Calculated properties

[MS-B86bl] LiCdInSe3 (#1): theoretical energy gap = 1.40 eV
[HSE06 hybrid DFT] USbSe (P4/nmm): theoretical energy gap = 0.00 eV
[HISS] Ti2PdCu2Zn2 (#166), (10-11)-oriented surface, 3.6 Å thick film: theoretical energy gap = 0.00 eV
[HSE06 hybrid DFT] LiVSi2O6 (C2/c), (001) surface, 4.9 Å film: theoretical energy gap = 3.09 eV